Formula	Space group	Case	Functional	Result
PbZn5Se6	P3m1	-	GLLB-SC	mean electron mass 0.86 m_e
KNiTlF6	Imma	-	PBE+U	energy of formation -2.42 eV/atom
AlGaN2	P4/mmm	+1% [110] uniaxial strain	r²SCAN	computed smallest direct gap 2.785 eV
Si5GeN8	Cc	-	GFN1-xTB (tight binding)	mean electron mass 1.13 m_e
PtPdTe2Se2	P3m1	-	PET-MAD-S 1.6 (machine-learned potential)	shear modulus (Hill average) 23.76 GPa; Young's modulus (Hill average) 59.74 GPa; elastic constant C11 121.5 GPa; elastic constant C12 41.63 GPa; elastic constant C13 21.92 GPa; elastic constant C33 34.27 GPa
Ge8S3Se5	C2/m	-	r²SCAN	lattice constant a 13.54 Å; lattice constant b 7.817 Å; lattice constant c 6.781 Å; density 5.258 g/cm³; mean distance to the nearest neighbour 2.743 Å; β of the conventional cell 109.4 °
Li2MnF4	Cmmm	-	GGA-PBEsol	net moment 0.71 μB/atom
MgZn3SSe3	Pm	+2% (001) biaxial strain	r²SCAN	hole mass (harmonic mean over directions) 0.371 m_e; energy relative to the unstrained cell 3.893 meV/atom; mean in-plane stress, positive in tension 1.371 GPa